Calculated properties

- two-atom system of uncharged Ge and Bi in free space, interaction energy as a fraction of the bare internuclear repulsion, lowest state identified: scalar-relativistic r2SCAN (remark: not checked against measurements; lacks spin-orbit coupling, which matters here) interatomic screening function at 1.1 Å separation 0.00407, interatomic screening function at 1.2 Å separation 0.00282, interatomic screening function at 1.3 Å separation 0.00196, interatomic screening function at 1.4 Å separation 0.00136, interatomic screening function at 1.5 Å separation 0.000922, interatomic screening function at 1.6 Å separation 0.000605
- Ni2La3B2N3 (space group I4/mmm), geometry optimized at the r²SCAN level: HSE06 + Boltzmann transport with a constant mean free path (remark: the same calculation in r2SCAN missed its lab check; so anisotropic that a polycrystal's value can lie far from the mean) ordinary R_H at 295 K (H ∥ a, low-field limit, negative if electron-like) -4.12 ×10⁻¹⁰ m³/C, R_H (ordinary, B → 0, B ∥ c, T = 295 K, negative if electron-like) -1.42 ×10⁻¹⁰ m³/C, orientation-averaged normal Hall coefficient at 295 K (low field, negative for n-type conduction) -3.22 ×10⁻¹⁰ m³/C
- bare TiSi2(001) in the C54 phase, reaction Ru(tmm)(CO)3 → Ru(CO)3* + tmm* (Ru(tmm)(CO)3 = tricarbonyl(trimethylenemethane)ruthenium) at a full inhibitor layer of pyridine (bound by pyridine → C5H4N* + H*; 3.8 per nm²), less one molecule per cell,, 1.57 nm² surface unit cell: optB88-vdW//r2SCAN+rVV10 (remark: not checked against measurements; from a constrained structure, not a true saddle; the inhibitors move aside, over an unknown barrier; the slab has a lower form; the true top may be higher) E_TS relative to the separated reactants 1.03 eV, reaction barrier from the adsorbed state 1.86 eV, inhibitor-induced shift in transition-state energy (inhibited minus uninhibited surface, each at its best site) 3.47 eV
- gaseous BBrI⁺, singlet, cation of: bromoiodoboron: ωB97X-D3(BJ) stockholder (Hirshfeld) charge on B 0.26 e, stockholder (Hirshfeld) charge on Br 0.32 e, stockholder (Hirshfeld) charge on I 0.42 e
- the gas-phase dissociative ionization e⁻ + Rh(allyl)3 → Rh(allyl)2⁺ + allyl + 2 e⁻: PBE0-D3(BJ)//ωB97X-D3(BJ) (remark: not checked against measurements) thermodynamic threshold energy at 0 K 8.26 eV
- Ir (space group Fm-3m), Mo(Ir): LAK + defect scattering theory (remark: spin-orbit coupling would change it) residual resistivity increase per at.% of defects, dilute limit 2.01 μΩ cm per at.%
- 2-atom Co cluster on chlorinated monoclinic HfO2(-111), with 2.3 terminal Cl and 6.9 bridging Cl per nm², lowest-energy configuration found, surface reaction allowed: HSE06+D3(BJ)//r2SCAN+rVV10 (remark: the same calculation in r2SCAN+rVV10 missed its lab check; it reacts with the surface, and a lower structure may well be missing; the program warned about an electronic state) energy gain per atom on clustering of isolated adatoms (positive if clustering is favourable) 0.17 eV
- thermally driven ALD of NiSi2 on (111)-oriented, Si-terminated NiSi2 with [Ni(acac)2] pulsed first, Si2Cl6 second and H2 third, doses: 10 Pa for 2 s then 100 Pa for 10 s then 100 Pa for 10 s, with 5 s purges, acac: acetylacetonate: a mean-field microkinetic model on optB88-vdW//rev-vdW-DF2 (worse than guessing on published processes) (remark: this model missed its lab check; the model has no sink for the precursor's carbon, so any that stays limits growth; some by-products' volatility is assumed; saturation is unsure, as dense layers rebuild the surface; no growth of NiSi2, with solid SiO2 favoured; that may be false, as this functional puts deposition too far uphill) net growth per cycle (GPC) of Ni at 200 °C 0.00 atoms/nm², net growth per cycle (GPC) of Si at 200 °C 0.00 atoms/nm², net growth per cycle (GPC) of Ni at 300 °C 0.00 atoms/nm², net growth per cycle (GPC) of Si at 300 °C 0.00 atoms/nm², net growth per cycle (GPC) of Ni at 400 °C 0.00 atoms/nm², net growth per cycle (GPC) of Si at 400 °C 0.00 atoms/nm²
- cobalt-doped HfO2 in the polar Pca2_1 phase, Co on 3.12% of cation sites with compensating V_O on 1.56% of O sites, stress-free, one Hf31CoO63 SQS, monodomain, 1 = long axis, 3 = polarization direction with fluorite as the nonpolar reference: LDA (remark: not checked against measurements; the gap is narrow, which makes responses unsure) piezoelectric charge constant d33 -2.4 pm/V, piezoelectric charge constant d31 -1.5 pm/V, piezoelectric charge constant d32 -2.2 pm/V, piezoelectric charge constant d15 -1.9 pm/V, piezoelectric charge constant d24 7.6 pm/V, d33,f piezo coefficient of a clamped thin film (c-axis direction) -3.62 pm/V
- Si32C16O48H32 model of organosilicate glass (SiCOH) in which one bridge in four is CH2, reaction Si-O + HCl → Si-Cl + H-O of one molecule with one Si-O bond, precursor complex at one typical site, r(Si–O) = 1.63 Å, first shell of attacked Si: 3 O + 1 C, of leaving O: 2 Si, θ(Si–O–Si) = 140°: r2SCAN+rVV10 (remark: the glass is a bond-switching model) d(Si–O) between the attacked and leaving atoms 1.63 Å, Si–Cl_mol distance at the attacked Si 5.63 Å, distance between the Cl of the molecule and the transferred H 1.30 Å, leaving O–transferred H separation 5.08 Å
- the gas-phase dissociative ionization e⁻ + Ge(allyl)Cl3 → GeCl3⁺ + allyl + 2 e⁻: r2SCAN-D4//ωB97X-D3(BJ) (remark: not checked against measurements) thermodynamic threshold energy at 0 K 10.92 eV
- splitting of surface-bound BH2N(C(CH3)(NCH3))(CH3) into surface-bound BHN(C(CH3)(NCH3))(CH3) and one hydrogen adatom on the (111) face of copper: rev-vdW-DF2 (remark: this method missed its lab check) intrinsic activation energy of the surface step, from the adsorbed reactant 0.72 eV, apparent activation barrier, referenced to the gas-phase reactant -0.46 eV
- AlN(10-10), with one OH on each top Al and one H on each top N, after replacing 4.3 OH per nm² by Cl, surface unit cell of 0.93 nm²: rev-vdW-DF2//r2SCAN+rVV10 (remark: the starting surface has a lower form) vacuum potential energy step change from the unmodified surface, relative to the deep-slab potential 1.09 eV
- t-Hf0.75Zr0.25O2 (space group P42/nmc) with uncompensated vacancies on 3.12% of the O sublattice, relaxed lattice parameters and positions (zero stress), one Hf24Zr8O62 SQS, no configurational averaging: PBEsol (remark: the same calculation in r2SCAN+rVV10 missed its lab check; functionals disagree widely) mean static relative permittivity at constant strain 74.9, ε_min^S (static, smallest principal value) 18.9, ε_2^S (static, ε_1^S ≤ ε_2^S ≤ ε_3^S, principal values) 101.6, maximum principal static dielectric constant, strain-clamped 104.2
- O vacancy close to the Al0.25Ga0.75N(0001)/Al2O3 interface, 4.7 Å from the N-face Al0.25Ga0.75N (000-1) interface (interface 2) into the amorphous Al2O3, bonded to 3 Al: r2SCAN (remark: one site in one model; the same calculation in HSE06 missed its lab check) +1/0 trap level above the Al0.25Ga0.75N valence band edge 2.50 eV
- amorphous SiO2 with a surface OH density of 4.1 nm⁻², band of the O-H stretch of OH bonded to Si (one mode per cell) at the reacting site after the step O-H* + O-MoCl4* → (O)2MoCl3* + HCl (earlier: MoCl5 binds at O-H and loses Cl as HCl), 1.5 nm² supercell: rev-vdW-DF2 (remark: not checked against measurements; one small patch, and a learned potential made the glass; the product may have lower forms) I_IR per cell (E ⊥ surface) 17 km/mol